When HfZrTiZn (P4mm, tetragonal) is calculated with DFT-r2SCAN, the electric field gradient Vzz at Zn is -2.24 ×10²¹ V/m², the ηQ(Zn) is 0.00, the absolute value of the nuclear quadrupole coupling constant of zinc is 6.62 MHz and the highest NQR transition frequency for Zn is 1.99 MHz. We ran r2SCAN+rVV10 on Ba8SrSb6 (R-3, rhombohedral) and found that its per-atom electron population of the occupied Ba(5p) states is 6.0, its centroid of the occupied Ba 5p PDOS (E_VBM = 0) is -13.84 eV, its per-atom electron population of the occupied Sb(5s) states is 1.8, its centroid of the occupied Sb 5s PDOS (E_VBM = 0) is -8.10 eV, its per-atom electron population of the occupied Sb(5p) states is 5.0 and its centroid of the occupied Sb 5p PDOS (E_VBM = 0) is -1.32 eV. We ran DFT-r2SCAN on costibite CoSbS (Pmn21, orthorhombic) and found that its reflection dip wavelength λ_dip is 440 nm and its reflectivity at the bottom of the spectral dip is 44 %. When Hf3Pd4In2 (P-3m1, trigonal) is calculated with DFT-r2SCAN, the ρ × λ (worst axis) is 33.0 ×10⁻¹⁶ Ω m². We ran r2SCAN+rVV10 on Cs7Fe4Te8 (Cc, monoclinic) and found that its heat of formation is -0.87 eV per atom. We ran DFT-r2SCAN on LaPdSi2 (Cmcm) and found that its abs. cross section per particle volume (small sphere in water, 400–700 nm) is 18 μm²/μm³ and its abs. cross section per particle volume (small sphere in water, 700–1350 nm) is 6.5 μm²/μm³. When CaHgSi (Cmcm, orthorhombic) is calculated with DFT-HSE06, the calculated VBM–CBM gap is 0.00 eV. We ran r2SCAN+U+rVV10 on GeV2Br6 (C2/m) and found that its cell volume per atom is 26.9 Å^3/atom.